Computed values

Q: What does PBEsol give for the band of the antisymmetric N-H stretch of weakly hydrogen-bonded NH2 bonded to Si (the lower in wavenumber of 2 such; 2 modes per cell) at the reacting site after the step N-H* + HfI4 → N-HfI3* + HI on β-Si3N4(0001) with 6.0 NH2 and 6.0 NH per nm² (1.5 nm² cell) (remark: not checked against measurements; the product may have lower forms)?
A: The infrared intensity (per cell, field normal to the surface) is 0.3 km/mol.

Q: What does rev-vdW-DF2 give for the band of the Mo-Cl stretch of Cl bonded to Mo (mixed with the skeletal bend at Mo bonded to three Cl and two O; the higher in wavenumber of 2 such; 2 modes per cell) at the reacting site after the step O-MoCl4* + H2O → O-MoCl3(OH)* + HCl (earlier: MoCl5 binds at O-H and loses Cl as HCl) on hydroxylated α-Al2O3(0001) (15.3 bridging OH/nm²) (simulation cell of 1.4 nm²) (remark: not checked against measurements; the product may have lower forms; less sure, as it couples to atoms that were held)?
A: The infrared intensity (per cell, field normal to the surface) is 4.0 km/mol.